First-principles data

* Hf0.5Zr0.5O2 (polar orthorhombic, No. 29) doped with Ca and Ta on 3.12% and 6.25% of the cation sites respectively, stress-free, Zr15Hf14Ta2CaO64 SQS supercell, one configuration: r²SCAN+rVV10 average Bader charge per Ta atom 3.04 e, average Bader charge per Hf atom 2.73 e, average Bader charge per Zr atom 2.69 e, average Bader charge per Ca atom 1.58 e, average Bader charge per O atom -1.35 e